DFT results

rVV10 run on C2BrNO (space group P-1), at 4.5 GPa finished: calculated E_g = 1.98 eV
r²SCAN+D3(BJ)-ATM run on RbIBrCl (space group R3m) finished: average high-frequency dielectric constant = 3.437, static refractive index n(0) averaged over directions = 1.854, birefringence (n_e − n_o) = 0.556
r²SCAN+SOC run on Ba₂CrSbO₆ (space group Fm3̄m), +1.5% biaxial strain in the (111) plane finished: maximum spin magnetic moment on a single atom = 2.811 μB, maximum on-site orbital magnetic moment (absolute value) = 0.035 μB
M08-SO run on ScIn₃Se₆ (space group R3) finished: calculated E_g = 2.93 eV